UO2F2 (R-3m), sheet, 4 layers | DFT-r2SCAN | electron affinity (EA): 6.40 eV
Sr2Ag2PBi (P3m1), (11-20) surface, 4.6 Å film | DFT-r2SCAN | electron affinity (EA): 2.48 eV
H2P2ZrO6, N_O defect in a sheet, 1 out of 18 | HISS (remark: doubtful) | electron affinity (EA): 3.79 eV
(010) sigma-Ni2P2O7 surface (P21/c), 4.9 Å thick | DFT-r2SCAN (remark: not the ground state) | electron affinity (EA): 5.19 eV
(11-20) InBSb2 surface (P3m1), 4.0 Å thick | DFT-r2SCAN | electron affinity (EA): 4.22 eV
NbOBr2 (P-1), 2D sheet, 1 monolayer | HSE12s | electron affinity (EA): 4.65 eV
(001) TaVO4 surface (P21/c), 10.0 Å thick | DFT-r2SCAN | electron affinity (EA): 4.44 eV
Tl3Na2Br5, (100) surface slab, ca. 13 Å thick, in the ordered crystal's own setting, outermost Tl sites occupied by Cs | DFT-HSE06 | electron affinity (EA): 1.25 eV
SnAt2, 2D sheet | HISS | electron affinity (EA): 3.90 eV
SrGaSiH (P3m1), (11-20) surface, 4.2 Å film | DFT-PBEsol | electron affinity (EA): 3.34 eV
(111) PtLi2H6 surface (Fm-3m), 15.3 Å thick | HISS | electron affinity (EA): 2.61 eV
(100) GaIn4P2As3 surface (C2), 18.7 Å thick | MS-PBEl | electron affinity (EA): 3.53 eV
(010) SrSiO3 surface (Pna21), 16.9 Å thick | DFT-PBEsol | electron affinity (EA): 1.56 eV
InSbSSe2 (P3m1), 2D sheet, 2L | r2SCAN+D3(BJ) (remark: doubtful) | electron affinity (EA): 4.31 eV
SnLa2I2 (P-3m1), 2D sheet, 1 monolayer | HSE06+D3 | electron affinity (EA): 4.13 eV
CdClI (P21/m), 2D sheet, 1 monolayer | r2SCAN+D3(BJ) | electron affinity (EA): 3.33 eV
YAgS2 (P2/m), (100) surface, 13.0 Å film | N12 | electron affinity (EA): 2.63 eV
LiLuTe2 (R-3m), (11-20) surface, 14.7 Å film | DFT-r2SCAN | electron affinity (EA): 3.58 eV
SrCa3Ge2 (Pmc21), (110) surface, 8.5 Å film | DFT-r2SCAN | electron affinity (EA): 2.17 eV
(010) SnZn2SiN4 surface (Pmn21), 11.2 Å thick | TASK | electron affinity (EA): 2.86 eV
(010) NdB3O6 surface (C2/c), 8.0 Å thick | DFT-PBEsol | electron affinity (EA): 5.89 eV
HgCd2Te3, (100) surface slab, ~14 Å slab cut parallel to {11-20} of the hexagonal parent structure, with Se occupying the outermost Te sites | PBEsol+D3(BJ)-ATM | electron affinity (EA): 4.51 eV
(11-20) GaIn3ScN5 surface (R3m), 3.4 Å thick | DFT-PBEsol | electron affinity (EA): 3.55 eV
ZnPS3, Cd substituting for Zn in a sheet, 1 in 6 | TASK | electron affinity (EA): 2.86 eV
(100) InLi2SbSe4 surface (I-4m2), 11.1 Å thick | DFT-HSE06 (remark: doubtful: this k-mesh is coarse for a metal) | electron affinity (EA): 4.52 eV
(11-20) Zn4MgS3Te2 surface (R3m), 6.0 Å thick | DFT (LDA) | electron affinity (EA): 3.58 eV
(010) Zn3HgSSe3 surface (Cm), 8.0 Å thick | DFT (LDA) | electron affinity (EA): 4.53 eV
CdSn3Te4 (P4/mmm), (110) surface, 6.2 Å film | HISS (remark: doubtful) | electron affinity (EA): 3.97 eV
(110) CsBH4 surface (F-43m), 12.8 Å thick | DFT-PBEsol | electron affinity (EA): 1.05 eV
(010) CuAgCa4N2 surface (Amm2), 3.5 Å thick | DFT-HSE06 | electron affinity (EA): 1.97 eV
KPF6 (R-3), (11-20) surface, 7.3 Å film | DFT-r2SCAN | electron affinity (EA): 1.15 eV
V2Sr2O7, (110) surface slab, ca. 12 Å thick, in the ordered crystal's own setting, outermost O sites occupied by Se | SOGGA | electron affinity (EA): 4.09 eV